Simulation summary

Q: What does r2SCAN+rVV10 give for the band of the N-C stretch of CH3 bonded to N (mixed with the C-C stretch of CH3 bonded to C; 3 modes per cell) at the reacting site after the step Si-H* + Hf(NEtMe)4 → Si-Hf(NEtMe)3* + HNEtMe on Si(111), with one H on each top Si atom (1.2 nm² cell) (remark: the product may have lower forms)?
A: The ν̃_harm of the band's lowest-wavenumber component is 984 1/cm, the highest harmonic frequency in the band is 993 1/cm, the harmonic frequency ω seen with the IR field perpendicular to the surface plane is 993 1/cm and the harmonic frequency for in-plane polarization is 985 1/cm.

Q: What does r2SCAN+rVV10 give for the band of the symmetric C-H stretch of CH2 bonded to C and N (2 modes per cell) at the reacting site after the step Ge-H* + Hf(NEtMe)4 → Ge-Hf(NEtMe)3* + HNEtMe on H-passivated Ge(100)-2×1 surface made up of H–Ge–Ge–H dimers (1.3 nm² cell) (remark: the product may have lower forms)?
A: The ν̃_harm of the band's lowest-wavenumber component is 2921 1/cm and the highest harmonic frequency in the band is 2927 1/cm.